Computed values

Crystal & Symmetry & Method & ΔHf [eV atom⁻¹] & experiment \\
\hline
W2TcCo2Si & Cmcm & r2SCAN meta-GGA & -0.11 & - \\
antifluorite K2Te & - & r²SCAN+rVV10 & -1.21 & - \\
LiFe2VS4 & P-42m, #111 & r²SCAN+rVV10 & -0.90 & - \\
brucite-type Zn(OH)2 & - & r²SCAN+rVV10 & -1.29 & Zn(OH)2 (amorphous): formation enthalpy -1.331 eV/atom (291 K) \\